{"compound": "Ta2N", "space_group": "I41/amd", "method": "PET-OMAD-S (machine-learned potential)", "cell volume per atom [Å^3/atom]": 13}
{"compound": "AlBN2", "space_group": "P3m1", "method": "HSE06@PBE", "calculated energy band gap [eV]": 5.3}
{"compound": "α-Ta", "observed": "C44 = 82.55 GPa (cubic, single crystal, 298 K), plasma energy = 6.2 eV, Poisson's ratio = 0.334, longitudinal speed of sound = 4159 m/s (293 K), transverse speed of sound = 2.09 km/s", "method": "DFT-PBEsol", "C44 [GPa]": 77.15, "ħω_p (directional average) [eV]": 9.073, "orientationally averaged ρλ figure of merit [10⁻¹⁶ Ω m²]": 4.137, "Poisson's ratio from the Hill-averaged bulk and shear moduli": 0.349, "vL (polycrystal) [km/s]": 4.225, "transverse wave speed cT in a polycrystalline solid [km/s]": 2.036}
{"compound": "SbB5N6", "space_group": "Amm2", "method": "PBE+D3(BJ)", "cell volume per atom [Å^3/atom]": 10}